Computed values

Task: estimate the ωB97X-D3(BJ) result for the gas-phase formation of WO(SiCl₃)F₃ and HF from WOF₄ and SiHCl₃ by silylation.
Answer: ΔS of reaction at 1 bar and 298 K -8.1 J/(mol K) and zero-point energy correction to the reaction enthalpy -3.0 kJ/mol

Task: estimate the ωB97X-D3(BJ) result for the gas-phase ligand exchange between Co(acac)2 and SiCl₄ yielding Co(acac)Cl and SiCl₃OC(CH₃)(CHC(CH₃)(O)) (acac: acetylacetonate).
Answer: ΔS of reaction at 1 bar and 298 K 26.9 J/(mol K) and zero-point energy correction to the reaction enthalpy 1.6 kJ/mol

Task: estimate the ωB97X-D3(BJ) result for the gas-phase protolysis Ir(MeCp)(chd) + HBr → Ir(chd)Br + MeCpH (MeCpH: 1-methylcyclopentadiene, chd: 1,3-cyclohexadiene).
Answer: ΔS of reaction at 1 bar and 298 K 51.0 J/(mol K) and zero-point energy correction to the reaction enthalpy 8.5 kJ/mol

Q: What does ωB97X-D3(BJ) give for the gas-phase ligand exchange Rh(acac)(cod) + SiH2Cl2 → RhH(cod) + SiHCl2OC(CH3)(CHC(CH3)(O)) (acac: acetylacetonate, cod: 1,5-cyclooctadiene)?
A: The ΔS of reaction at 1 bar and 298 K is 21.3 J/(mol K) and the zero-point energy correction to the reaction enthalpy is -2.0 kJ/mol.

Task: estimate the ωB97X-D3(BJ) result for the protonolysis reaction Pt(CH₃O)₂F₄(g) + CH₃OH(g) → Pt(CH₃O)₃F₃(g) + HF(g).
Answer: ΔS of reaction at 1 bar and 298 K -19.0 J/(mol K) and zero-point energy correction to the reaction enthalpy -5.7 kJ/mol

Task: estimate the ωB97X-D3(BJ) result for the gas-phase ligand exchange TiCpCl3 + Al(CH3)3 → Ti(CH3)Cl3 + Al(CH3)2Cp.
Answer: ΔS of reaction at 1 bar and 298 K 0.4 J/(mol K) and zero-point energy correction to the reaction enthalpy -3.5 kJ/mol

Q: What does ωB97X-D3(BJ) give for the protonolysis reaction WOCl₂I₂(g) + HI(g) → WOClI₃(g) + HCl(g)?
A: The ΔS of reaction at 1 bar and 298 K is 3.1 J/(mol K) and the zero-point energy correction to the reaction enthalpy is 1.7 kJ/mol.

Task: estimate the ωB97X-D3(BJ) result for the protonolysis reaction TiCl₃I(g) + HI(g) → TiCl₂I₂(g) + HCl(g).
Answer: ΔS of reaction at 1 bar and 298 K -1.0 J/(mol K) and zero-point energy correction to the reaction enthalpy 2.0 kJ/mol

Q: What does ωB97X-D3(BJ) give for the gas-phase reaction HfCl4 + Si(OSiH3)3 → HfCl3 + SiCl(OSiH3)3 (second reactant: a molecular model of an E′ centre, which is a threefold Si with an unpaired electron; surface modeled: silica)?
A: The ΔS of reaction at 1 bar and 298 K is -2.9 J/(mol K).

Task: estimate the PBE0-D3(BJ) result for the gas-phase reaction Ti(NH2)(OMe)3 → Ti(OMe)3 + NH2 (remark: not checked against measurements).
Answer: reaction entropy ΔSr (298 K, 1 bar) 170 J/(mol K)

Q: What does ωB97X-D3(BJ) give for the exchange reaction GeCl₂(CH₃)₂(g) + Al(CH₃)₃(g) → GeCl(CH₃)₃(g) + Al(CH₃)₂Cl(g)?
A: The ΔS of reaction at 1 bar and 298 K is 0.0 J/(mol K) and the zero-point energy correction to the reaction enthalpy is 4.3 kJ/mol.

Q: What does ωB97X-D3(BJ) give for In(CH₃)₃ + (CH₃)₃CNH₂ → In((CH₃)₃CNH)(CH₃)₂ + CH₄ (protonolysis, gas phase)?
A: The ΔS of reaction at 1 bar and 298 K is -40.3 J/(mol K) and the zero-point energy correction to the reaction enthalpy is -1.3 kJ/mol.

Q: What does ωB97X-D3(BJ) give for the protonolysis reaction SiClI₃(g) + HI(g) → SiI₄(g) + HCl(g)?
A: The ΔS of reaction at 1 bar and 298 K is -16.5 J/(mol K) and the zero-point energy correction to the reaction enthalpy is 1.6 kJ/mol.

Q: What does ωB97X-D3(BJ) give for the gas-phase reaction Hf(N(CH3)2)3Cp + Si(NH2)4 → Hf(N(CH3)2)3(NH2) + Si(NH2)3(cyclo[CHCHCHCHCH]) (second reactant: a molecular model of an amino group; surface modeled: silicon nitride)?
A: The ΔS of reaction at 1 bar and 298 K is 67.4 J/(mol K) and the zero-point energy correction to the reaction enthalpy is -11.9 kJ/mol.

Q: What does ωB97X-D3(BJ) give for the gas-phase abstraction MoH2(EtCp)2 + O → MoH(EtCp)2 + OH?
A: The ΔS of reaction at 1 bar and 298 K is 25.2 J/(mol K) and the zero-point energy correction to the reaction enthalpy is -3.2 kJ/mol.

Task: estimate the ωB97X-D3(BJ) result for the gas-phase protolysis Pt(CH3)(cod)F + HF → Pt(cod)F2 + CH4 (cod: 1,5-cyclooctadiene).
Answer: ΔS of reaction at 1 bar and 298 K -13.6 J/(mol K) and zero-point energy correction to the reaction enthalpy 4.2 kJ/mol

Q: What does ωB97X-D3(BJ) give for the gas-phase protolysis InCl3 + CH3CH(CH3)OH → In(CH3CH(CH3)O)Cl2 + HCl?
A: The ΔS of reaction at 1 bar and 298 K is -25.9 J/(mol K) and the zero-point energy correction to the reaction enthalpy is -11.2 kJ/mol.

Task: estimate the ωB97X-D3(BJ) result for the gas-phase protolysis WHCp2F + HF → WCp2F2 + H2.
Answer: ΔS of reaction at 1 bar and 298 K -31.4 J/(mol K) and zero-point energy correction to the reaction enthalpy -13.0 kJ/mol

Task: estimate the ωB97X-D3(BJ) result for the protonolysis reaction BBrF₂(g) + HF(g) → BF₃(g) + HBr(g).
Answer: ΔS of reaction at 1 bar and 298 K -7.8 J/(mol K) and zero-point energy correction to the reaction enthalpy -2.7 kJ/mol

Q: What does ωB97X-D3(BJ) give for the gas-phase silylation Pt(MeCp)(CH3)3 + SiH4 → Pt(SiH3)(CH3)3 + MeCpH (MeCpH: 1-methylcyclopentadiene) (remark: a species has a lower, rearranged form)?
A: The ΔS of reaction at 1 bar and 298 K is 56.6 J/(mol K).

Q: What does ωB97X-D3(BJ) give for the gas-phase reaction Hf(MeCp)2(CH3)2 + SiH3OSiOSiH3 → Hf(Si(CH3)(OSiH3)2)(MeCp)2(CH3) (second reactant: a molecular model of a twofold Si, which is a silylene; surface modeled: silica)?
A: The ΔS of reaction at 1 bar and 298 K is -189.1 J/(mol K) and the zero-point energy correction to the reaction enthalpy is 8.8 kJ/mol.

Task: estimate the ωB97X-D3(BJ) result for the gas-phase addition step W((CH₃)₃CN)2(N(CH₃)₂)2 + H₂O → W((CH₃)₃CNH)((CH₃)₃CN)(N(CH₃)₂)2(OH).
Answer: ΔS of reaction at 1 bar and 298 K -172.8 J/(mol K) and zero-point energy correction to the reaction enthalpy 16.5 kJ/mol

Task: estimate the ωB97X-D3(BJ) result for the gas-phase ligand exchange MoCp2Cl2 + Si2H6 → MoHCp2Cl + SiH3SiH2Cl.
Answer: ΔS of reaction at 1 bar and 298 K 6.3 J/(mol K) and zero-point energy correction to the reaction enthalpy 2.4 kJ/mol

Q: What does ωB97X-D3(BJ) give for the protonolysis reaction SiCl(CH₃)(OH)₂(g) + H₂O(g) → SiCl(OH)₃(g) + CH₄(g)?
A: The ΔS of reaction at 1 bar and 298 K is -19.0 J/(mol K) and the zero-point energy correction to the reaction enthalpy is 2.0 kJ/mol.

Task: estimate the ωB97X-D3(BJ) (ωB97X-V for some structures) result for the gas-phase ligand exchange Ru(Me-amd)2(CO)2 + BCl3 → Ru(Me-amd)Cl(CO)2 + BCl2N(C(CH3)(NCH3))(CH3) (Me-amd: N,N'-dimethylacetamidinate).
Answer: ΔS of reaction at 1 bar and 298 K 29.7 J/(mol K) and zero-point energy correction to the reaction enthalpy 1.9 kJ/mol